Simulation summary

formula; symmetry; case; functional; 1/τ_POP (holes, pure crystal, 300 K) [per ps]; Seebeck coefficient calculated with AMSET at 300 K and a hole concentration of 10¹⁹ cm⁻³ [uV/K]
HgTe6; C2; temperature: 300, bands: hse06, carriers: holes, doping: 19; AMSET without the carriers' screening of phonons (r2SCAN's bands fitted to HSE06's, with spin-orbit coupling); 31.9; 311